First-principles data

1. silicon at the symmetric [1-10] tilt boundary Σ3 (112) of fcc iridium, 1.38 solute atoms per nm²: RPBE (remark: the same calculation in r2SCAN missed its lab check) minimum segregation energy over all sites, relative to the most stable bulk Ir site (negative if bound) -0.48 eV